First-principles data

At the r2SCAN level, a hydroxyl's O at interstitial H (charge +1) in amorphous indium gallium zinc oxide with an atomic ratio of In:Ga:Zn = 3:2:1 (remark: such values missed their lab check; a learned potential made the glass; some sites include a lasting rearrangement of the glass) shows a mean absolute nuclear quadrupole coupling constant C_Q of oxygen-17 across the 8 sites bonded to 2 indium and 1 gallium neighbours of 5.19 MHz, a mean absolute nuclear quadrupole coupling constant C_Q of oxygen-17 across the 4 sites bonded to 2 indium and 1 zinc neighbours of 5.13 MHz and a mean absolute nuclear quadrupole coupling constant C_Q of oxygen-17 across the 5 sites bonded to 1 indium and 1 gallium neighbours of 5.85 MHz.